Calculated properties

Within PBEsol, zirconium nitride (Fm-3m) (in hydrostatic tension) (remark: not checked against measurements; in r2SCAN an instability sets in before the peak) is found to have an ideal hydrostatic tensile strength (first maximum of the true stress) of 44.8 GPa and a nominal mean linear strain at the stress peak of 16 %. Within r2SCAN, cobalt (P63/mmc) (in hydrostatic tension) (remark: not checked against measurements; this functional wrongly puts hcp cobalt above fcc, which may make its peak early; in PBEsol an instability sets in before the peak) is found to have an ideal hydrostatic tensile strength (first maximum of the true stress) of 30.8 GPa and a nominal mean linear strain at the stress peak of 10 %.